Calculated properties

r2SCAN+D3(BJ) predicts that a Zn2HgS3(110) slab (P21, #4) (7.6 Å film) has a γ_surf of 0.51 J/m².
hybrid DFT (HSE06) predicts that a CdTlSbBr6(11-20) slab (P312, #149) (3.6 Å film) has a γ_surf of 0.11 J/m².
MEAM (force field) gives a hexagonal close-packed Ti(10-11) slab (15.4 Å film) a γ_surf of 2.36 J/m². In experiments on Ti (P63/mmc), the mean surface energy is 1.7 J/m².
PET-OMat-S (machine-learned potential) predicts that the (100) surface of W2RuPt (I4/mmm) (5.8 Å film) has a γ_surf of 3.17 J/m².
SOGGA gives an AlAgCoTi(110) slab (P4mm, #99) (16.1 Å film) (remark: doubtful: it includes the strain energy of another functional's geometry) a γ_surf of 1.76 J/m².
DFT (r2SCAN) predicts that the (10-10) surface of Cd5ZnTe6 (P31m) (20.4 Å film) has a γ_surf of 0.24 J/m².
rVV10 gives the (0001) surface of TaNi3 (R-3m) (19.2 Å film) (remark: doubtful: it includes the strain energy of another functional's geometry) a γ_surf of 2.32 J/m².
hybrid DFT (HSE06) gives the (010) surface of Cd5S3SeTe (Imm2) (6.4 Å film) a γ_surf of 0.35 J/m².
DFT (r2SCAN) predicts that a Bi2O2Se(100) slab (C2/c, #15) (12.4 Å film) has a γ_surf of 0.20 J/m².
MACE-MPA-0 (machine-learned potential) predicts that a Pt3Ca4(10-11) slab (R-3m, #166) (8.3 Å film) has a γ_surf of 0.71 J/m².
DFT (PBEsol) predicts that an Au2BaP4(100) slab (Fddd, #70) (8.2 Å film) has a γ_surf of 0.99 J/m².
DFT (LDA) gives the (110) surface of WMn2Al (Fm-3m) (4.1 Å film) (remark: doubtful: it includes the strain energy of another functional's geometry) a γ_surf of 3.19 J/m².
r2SCAN+rVV10 predicts that a BeSr3N2O(110) slab (P4/mmm, #123) (7.9 Å film) has a γ_surf of 0.75 J/m².
DFT (r2SCAN) predicts that a Mn2ZrP2(100) slab (I4/mmm, #139) (3.8 Å film) (remark: doubtful: it includes the strain energy of another functional's geometry) has a γ_surf of 2.26 J/m².
HSE12 gives an Al4Y5La(101) slab (P4/mmm, #123) (10.5 Å film) (remark: doubtful: it includes the strain energy of another functional's geometry) a γ_surf of 1.26 J/m².
BEEF-vdW predicts that a Sn2Lu(001) slab (Cmcm, #63) (8.5 Å film) (remark: doubtful: it includes the strain energy of another functional's geometry) has a γ_surf of 0.82 J/m².